First-principles data

With r2SCAN meta-GGA, we obtain for GeO2 in Pbca (temperature: 500) a maximum directional lattice thermal conductivity at 500 K from the Boltzmann transport equation with r2SCAN of 12.18 W/(m·K), a κ_L (avg., isotopically pure, 500 K, r2SCAN-BTE) of 12.15 W/(m·K), a r2SCAN BTE 4ph share of heat-carrying phonon scattering at T = 500 K of 3.6 %, a thermal-conductivity-weighted median phonon mean free path at 500 K from r2SCAN BTE calculations of 35.4 nm, an aa component of the lattice thermal conductivity tensor at 500 K (BTE with r2SCAN force constants) of 11.57 W/(m·K) and a lattice thermal conductivity along the b axis at 500 K (BTE, r2SCAN) of 12.11 W/(m·K). With r2SCAN+rVV10, we obtain for ZnBe3Se4 in P-43m (temperature: 500) a maximum directional lattice thermal conductivity at 500 K from the Boltzmann transport equation with r2SCAN of 15.94 W/(m·K), a κ_L (avg., isotopically pure, 500 K, r2SCAN-BTE) of 17.17 W/(m·K), a r2SCAN BTE 4ph share of heat-carrying phonon scattering at T = 500 K of 11.6 %, a thermal-conductivity-weighted median phonon mean free path at 500 K from r2SCAN BTE calculations of 75.8 nm, an aa component of the lattice thermal conductivity tensor at 500 K (BTE with r2SCAN force constants) of 15.94 W/(m·K) and a lattice thermal conductivity along the b axis at 500 K (BTE, r2SCAN) of 15.94 W/(m·K).